interstitial O near the interface of amorphous Al2O3 on amorphous SiO2, 0.1 Å into the amorphous SiO2 from interface 2, bonded to 1 Al + 1 O at charge +1, bonded to 3 Al at charge -2 by HSE06 (remark: one site in one model; a metastable level; this method missed its lab check) -> (0/-1) charge transition level above the VBM of amorphous Al₂O₃ 1.93 eV, thermodynamic transition level (0/-1), energy below the conduction band minimum of amorphous Al₂O₃ 3.51 eV, (0/-1) charge transition level above the VBM of amorphous SiO₂ 2.41 eV, thermodynamic transition level (0/-1), energy below the conduction band minimum of amorphous SiO₂ 5.06 eV, (-1/-2) charge transition level above the VBM of amorphous Al₂O₃ 1.24 eV, thermodynamic transition level (-1/-2), energy below the conduction band minimum of amorphous Al₂O₃ 4.20 eV